First-principles data

r2SCAN predicts that the P_Si-Y_Hf associate in HfSiO4 (hafnium silicate) (I41/amd, No. 141) (q = 0) (remark: such values missed their lab check, which had only other elements) has an initial-state Hf 4f BE shift vs. pristine bulk (one atom, 4.5 Å from defect center) of 0.20 eV.